Simulation summary

| Compound | Case | Method | Remark | Result |
|---|---|---|---|---|
| Si(100)-(2×1):H with H–Si–Si–H dimers | O atom (in COS; bonded to C) of reacted COS (inserted into a surface Si-Si bond), 0.85 nm⁻² coverage | PBEsol ΔSCF on r²SCAN+rVV10 geometries | its lab check passed, but had no case like this; other products may be lower; less sure, as electrons probably drifted into a level that the hole pulls down | O 1s core-level binding energy (CLBE, from the surface's pre-adsorption vacuum level, aligned to one measured peak) 535.78 eV |
| amorphous SiO<sub>2</sub> with a surface OH density of 4.1 nm⁻² | surface O atom (bonded to Si, and to Al of the adsorbate; 0.5 Å below the adsorbate-free surface's top heavy atom; one of 2 alike) beside the adsorbed product of the step O-H* + O-AlMe(OiPr)* → (O)2Al(OiPr)* + CH4 (earlier: AlMe2(OiPr) monomer binds at O-H and loses Me as CH4), 0.69 nm⁻² coverage | r²SCAN ΔSCF on r²SCAN+rVV10 geometries | its lab check passed, but had no case like this; one small patch, and a learned potential made the glass; the surface is metastable, as it has a lower form; the product may have lower forms | O 1s core-level binding energy (CLBE, from the surface's pre-adsorption vacuum level, aligned to one measured peak) 537.34 eV; O 1s CLS relative to the substrate component -0.87 eV; initial-state term of ΔE<sub>B</sub>(O 1s) relative to the substrate line -1.00 eV; screening component of the substrate-referenced oxygen 1s binding-energy shift 0.13 eV |